Within PBEsol, a (100)-oriented Al4GaP5 surface (Imm2, no. 44) (slab thickness = 7.7 Å) is found to have an ionisation energy of 5.69 eV.